DFT results

Within HSEsol, a two-dimensional structure of monoclinic HfTiAs₂Br₂ in Pm, No. 6 (1-layer slab) is found to have a calculated bandgap of 1.87 eV. trigonal SrCd₂As₂ in P-3m1, No. 164 was studied in HSEsol, where its calculated bandgap equals 0.93 eV.